Calculated properties

* Cd4TeO3 (P-43m): DFT-HSE06 (remark: doubtful: it includes the strain energy of another functional's geometry) mixing energy relative to CdTe and CdO in the F4̄3m structure 171.4 meV per atom